Simulation summary

[B3LYP-D4/C-PCM with no outer waters] uncharged aqueous species [In(CH2N5)2(OH)(H2O)3], distorted octahedral, singlet, ligand bound by 2 ring N; ligand, in any protonation state: 5-aminotetrazolate: shortest bond length from In to the ligand's ring N = 2.191 Å, longest bond length from In to the ligand's ring N = 2.220 Å, bond length from In to hydroxide = 2.077 Å, shortest bond length from In to water = 2.284 Å, longest bond length from In to water = 2.335 Å
[r²SCAN with semicore states] amorphous phase of In-Ga-Zn-O with 2:1:3 cation stoichiometry, O atom (bonded to 1 In and 3 Zn at 1.90 to 2.19 Å), no defects, quench #5 (remark: such values missed their lab check; a learned potential made the glass): quadrupole coupling C_Q of ¹⁷O = 3.74 MHz
[LAK on r²SCAN geometries] amorphous phase of In-Ga-Zn-O with 2:3:1 cation stoichiometry, O atom (bonded to 2 Ga and 1 Zn; 3.28 Å from the defect) at an O vacancy (charge 0; the missing O was bonded to 2 In and 1 Ga; nearest metals Ga at 1.5 Å, In at 1.7 Å, In at 2.5 Å, Ga at 2.8 Å and Zn at 3.1 Å) (remark: such values missed their lab check; a learned potential made the glass): quadrupole coupling C_Q of ¹⁷O = 5.21 MHz
[r²SCAN] magnesium interstitial in amorphous Ta39Al14N47, inserted into the largest voids, then relaxed, average over sites (remark: a learned potential made the glass): Bader charge of Mg (at the easiest hop's saddle) = 1.69 e, Bader volume of Mg (at the easiest hop's saddle) = 5.2 Å³, magnetic moment of Mg (at the easiest hop's saddle) = 0 μB, distance from Mg to its nearest atom (at the easiest hop's saddle) = 2.05 Å
[r²SCAN+rVV10] alpha-cristobalite SiO2 (101) surface carrying 4.9 × 10¹⁴ single silanols/cm², band of the Si-O stretch of OH bonded to La and Si (mixed with the Si-O stretch of OH bonded to Si; one mode per cell) at the reacting site before the step La-O-H* + HfCl4 → La-O-HfCl3* + HCl (earlier: LaCp3 binds at O-H and loses Cp as CpH, then H2O replaces the grafted group's Cp with OH, releasing CpH (twice)), 1.6 nm² surface cell (remark: not checked against measurements; other bonds also changed, which the equation doesn't show): infrared intensity (per cell, field normal to the surface) = 10 km/mol
[rev-vdW-DF2 on r²SCAN+rVV10 geometries] Al2SiO5 in non-crystalline form, reaction Al-O + NH3 → Al-NH2 + H-O of one molecule with one Al-O bond, single typical site: bond length 1.8 Å, Al under attack with 4 O neighbors, departing O with 3 Al neighbors and angles to the bond of 123° and 127° (remark: the same calculation in r2SCAN+rVV10 missed its lab check on reaction energies; a learned potential made the glass; other bonds change too; the search is unsure in glasses with a metal; the attacked bond doesn't fully break): reaction energy (from the free gas and the empty glass, negative if favourable) = 2.33 eV
[r²SCAN ΔSCF on r²SCAN+rVV10 geometries] hydroxylated monoclinic HfO2(001), with 7.6 bridging OH per nm², Br atom (bonded to Hf of the surface; accepting 3 H bonds from O) of reacted HBr (split into Br (on Hf) and H (on O)), coverage 0.95 per nm² (remark: not checked against measurements; other products may be lower): core-level Br 3d5/2 binding-energy shift (relative to Br bonded to H in gaseous HBr) = -3.87 eV, initial-state part of the Br 3d5/2 shift (relative to Br bonded to H in gaseous HBr) = -1.61 eV, final-state (screening) part of the Br 3d5/2 shift (relative to Br bonded to H in gaseous HBr) = -2.26 eV
[DLPNO-CCSD(T)/CBS//B3LYP-D4 plus ωB97M-V/SMD solvation] Si-H scission by OH⁻ (aq., SiH(GeH3)(OH)-H cluster for SiGe), 3 additional explicit water molecules, 1 M etchant, associative mechanism (remark: this method missed its lab check): Gibbs energy of the product complex relative to the separated reactants (25 °C) = -88.8 kJ/mol
[ωB97X-D3(BJ)] reaction VCl4(g) + Si2H6(g) → V(SiH3)Cl3(g) + SiH3Cl(g): V-Si distance (new bond in the first product) = 2.44 Å, V-Si Mayer bond order (new bond in the first product) = 0.93, Hirshfeld charge on the V in the first product = 0.27 e, Si-Cl distance (new bond in the second product) = 2.05 Å, Si-Cl Mayer bond order (new bond in the second product) = 1.13, Hirshfeld charge on the Si in the second product = 0.34 e
[HSE06 on r²SCAN geometries] Ge (Fd-3m), ordered alloy with C on 1 of 16 Ge sites, neutral Ge15C cell of symmetry F-43m, in tension along [111], other stresses relaxed (remark: not checked against measurements; a rough estimate, from a coarse k-mesh; earlier instabilities weren't tested): ideal tensile strength (estimated at r2SCAN's peak strain) = 12.8 GPa
[DD-PBE0 on HSE06 geometries] AlN, Mg(Al)–Be(Al) center, charge -1, spin 1/2, about Cs symmetry, nucleus: Al with 4 N at 1.87 to 1.92 Å, 2.79 Å from the atom with the most spin: net spin on the atom (in its Voronoi cell) = -0.005 electrons
[HSE06 on r²SCAN+rVV10 geometries] Al-for-Zr substitution at the (100)-plane 180° ferroelectric domain wall in o-phase (Pca2_1) ZrO2, tetragonal order parameter of equal sign on both sides, polar layers in registry, charge q = -1, defect at (0, 0, 0) referred to the nonpolar parent cell, 51 Å² of wall per defect (remark: not checked against measurements; uncorrected for its images' field, which can attract the wall): size of its energy difference between the two domains = 0.008 eV
[harmonic transition-state theory on optB88-vdW//rev-vdW-DF2] reaction HCOOH* → HCO* + OH* on Ru(10-15) precovered with 2.2 tmm per nm², 1.35 nm² cell, tmm: trimethylenemethane (remark: the same calculation in rev-vdW-DF2 missed its lab check on clean surfaces' barriers; the layer has a lower arrangement that the search missed; counts from the reactant's rearranged layer; the search may have missed a lower arrangement of the layer; any barrier to entering the layer is left out): log10 of the reaction probability per collision from the gas (300 °C, if the layer doesn't block it) = 0.0
[ωB97M-V/SMD//B3LYP-D4 with no outer waters] uncharged aqueous species [Zr(C6H6NO6)(OH)(H2O)3], dodecahedral, singlet, ligand bound by 1 amine N and 3 carboxyl O; ligand, in any protonation state: nitrilotriacetate: lowest Wiberg bond order from Zr to the ligand's carboxyl O = 0.47, highest Wiberg bond order from Zr to the ligand's carboxyl O = 0.51, Wiberg bond order from Zr to the ligand's amine N = 0.33, Wiberg bond order from Zr to hydroxide = 0.85, lowest Wiberg bond order from Zr to water = 0.28, highest Wiberg bond order from Zr to water = 0.34
[PBEsol at r²SCAN's lattice] rhombohedral AlLaO3 (R-3c, no. 167), N(O)–N(O) center, charge +4, C1 symmetry, local vibrational mode: the only one, mainly a stretch of N-N (remark: its lab check passed, but had no case like this; the structure may be metastable in r2SCAN): harmonic wavenumber = 2154 cm-1
[LAK ΔSCF on r²SCAN geometries] Pt(111)/monoclinic HfO2(010)/Pt(111) stack, added F atom (bonded to 2 Hf at 2.11 to 2.35 Å with an angle of 144°; 2.4 Å into the monoclinic HfO2(010) from the electrode's outer plane) at F on O's site (2.4 Å into the monoclinic HfO2(010) from the electrode's outer plane) in a stack (remark: atoms' shifts narrowly missed their lab check; one small model of the interface; the oxide's binding energies are probably too high): core-level F 1s binding energy (from the Fermi level, calibrated to one measured line) = 684.26 eV
[r²SCAN ΔSCF on r²SCAN+rVV10 geometries] bare Cu2O(111) surface, Si atom (in Cl3Si; bonded to 3 Cl, and to O of the surface) of reacted SiCl4 (split into Cl3Si (on Cu and O) and Cl (on Cu)), adsorbate coverage of 0.81 per nm² (remark: not checked against measurements; another termination may be more stable; the surface is metastable, as it has a lower form; includes a rearrangement of the slab; other products may be lower; less sure, as electrons probably drifted into a level that the hole pulls down): core-level Si 2p3/2 binding-energy shift (relative to Si bonded to 4 Cl in gaseous SiCl4) = -1.56 eV, final-state (screening) part of the Si 2p3/2 shift (relative to Si bonded to 4 Cl in gaseous SiCl4) = -1.80 eV
[optB88-vdW on rev-vdW-DF2 geometries] bare GaN(10-10) surface, ordered monolayer of the thiol C2H6S (R-SH → RS* + H*, R = ethyl, H* on a surface anion), surface density 4.06 molecules per nm², 2 in each cell (remark: this kind of calculation missed its lab check; such changes were mostly too negative): change in work function on coating (the step in the vacuum level, with no band bending) = -0.90 eV
[r²SCAN+rVV10] organosilicate glass (SiCOH) with one methyl group to each Si (modelled as Si22C22O33H66), reaction Si-CH3 + HBr → Si-Br + CH4 of one molecule with one Si-CH3 bond, at one 1.84 Å bond picked as typical, with the attacked Si bonded to 3 O and 1 C, and the leaving C to 3 H and 1 Si at angles of 109°, 112° and 112° to the bond (remark: not checked against measurements; the glass is a bond-switching model): energy of the molecule beside the bond before it reacts (relative to the free gas and the empty glass) = -0.48 eV
[PBE0-D3(BJ) on r²SCAN+rVV10 geometries] a-C:H with 36 at.% H (modeled as C96H54), reaction C-C + HBr → C-Br + H-C of one molecule with one C-C bond, at one typical 1.57 Å bond, attacked C bonded to 1 H and 3 C, leaving C bonded to 4 C at 98°, 104° and 121° to the bond (remark: not checked against measurements; the glass is a bond-switching model): energy of the molecule beside the bond before it reacts (relative to the free gas and the empty glass) = 1.28 eV
[r²SCAN+rVV10] adsorbed Nb cluster of size n = 4 on Ti(0001), lowest-energy structure found, unreacted with the surface (remark: this method missed its lab check; the slab's magnetism may be an artefact): binding energy per atom against isolated adatoms (positive if bound) = 0.69 eV, energy to detach one atom as an isolated adatom = 1.01 eV, energy per atom relative to the bulk metal = 0.88 eV, binding energy per atom against free atoms (positive if bound) = 5.88 eV, energy to split into adsorbed clusters of 2 and 2 atoms = 1.38 eV
[harmonic transition-state theory on optB88-vdW//rev-vdW-DF2] reaction MoF6* + Si* → MoF5* + SiF* on the Mo(111) surface (remark: the same calculation in rev-vdW-DF2 missed its lab check on barriers; the path may rise further; only an estimate, as no saddle converged): log10 of the forward rate constant in s⁻¹ (200 °C, per site at unit coverages) = 8.1, log10 of the forward rate constant in s⁻¹ (300 °C, per site at unit coverages) = 8.7, log10 of the forward rate constant in s⁻¹ (400 °C, per site at unit coverages) = 9.1, log10 of the backward rate constant in s⁻¹ (300 °C, per site at unit coverages) = -4.4
[HSE06-D3(BJ)//r²SCAN+rVV10] otherwise clean GaP(110), reaction C2H5* + H* → C2H6(g) (recombinative desorption) at two bonded surface atoms (Ga-C2H5 and P-H), 1.25 nm² cell (remark: its k-points omit Γ, so the gap may be too wide): calculated gap of the thin slab with its surface states (before the step) = 2.37 eV, highest occupied level of the slab (before the step, relative to vacuum) = -5.84 eV, lowest unoccupied level of the slab (before the step, relative to vacuum) = -3.47 eV, calculated gap of the thin slab with its surface states (at the transition state) = 2.38 eV, calculated gap of the thin slab with its surface states (after the step, with any gaseous product gone) = 2.34 eV, highest occupied level of the slab (after the step, with any gaseous product gone, relative to vacuum) = -6.03 eV
[G0W0@ωB97X-D3(BJ)//ωB97X-D3(BJ)] gaseous GaCl2(NiPr2), name: dichloro(diisopropylamido)gallium: binding energy of occupied level 1 (counted from the highest, with levels of like energy grouped) = 8.8 eV